Simulation summary

Crystal & Symmetry & Theory & Calculated direct gap E$_{g}$^dir [eV] \\
\hline
Be$_{2}$As$_{2}$O$_{7}$ & Imm2 & HSE06 hybrid DFT & 3.65 \\